Q: What does r2SCAN+rVV10 give for Ru2Ag3As5 (Pnma)?
A: The D$_{calc}$ is 8.29 g/cm3, the decomposition energy ΔE$_d$ (compound minus competing phases) is 292 meV per atom, the cohesive energy E$_c$ is 3.81 eV atom⁻¹ and the D(E$_F$) is 0.41 per eV per atom.

Q: What does r²SCAN give for AgPt$_3$O (#6)?
A: The D$_{calc}$ is 16.02 g/cm3, the decomposition energy ΔE$_d$ (compound minus competing phases) is 45 meV per atom, the cohesive energy E$_c$ is 4.74 eV atom⁻¹ and the D(E$_F$) is 0.71 per eV per atom.

Q: What does r²SCAN give for RuCaO$_5$ (#194)?
A: The D$_{calc}$ is 3.55 g/cm3, the decomposition energy ΔE$_d$ (compound minus competing phases) is 237 meV per atom and the cohesive energy E$_c$ is 4.55 eV atom⁻¹.

Q: What does r²SCAN give for AlHfMg (#143)?
A: The D$_{calc}$ is 6.47 g/cm3, the decomposition energy ΔE$_d$ (compound minus competing phases) is 43 meV per atom, the cohesive energy E$_c$ is 4.16 eV atom⁻¹ and the D(E$_F$) is 0.46 per eV per atom.

Q: What does r²SCAN give for GeSi$_2$N$_4$ (#62)?
A: The D$_{calc}$ is 4.15 g/cm3 and the cohesive energy E$_c$ is 5.43 eV atom⁻¹.

Q: What does r2SCAN+U give for VSr$_3$O$_5$ (#122)?
A: The D$_{calc}$ is 5.09 g/cm3 and the decomposition energy ΔE$_d$ (compound minus competing phases) is 16 meV per atom.

Q: What does r2SCAN+rVV10 give for Zr$_5$O$_2$N$_4$I$_4$ (#25)?
A: The D$_{calc}$ is 5.43 g/cm3, the decomposition energy ΔE$_d$ (compound minus competing phases) is 77 meV per atom and the cohesive energy E$_c$ is 6.06 eV atom⁻¹.

Task: estimate the r²SCAN result for Au7Sn2C (P-1).
Answer: D$_{calc}$ 14.31 g/cm3, decomposition energy ΔE$_d$ (compound minus competing phases) 40 meV per atom, cohesive energy E$_c$ 3.82 eV atom⁻¹ and D(E$_F$) 0.29 per eV per atom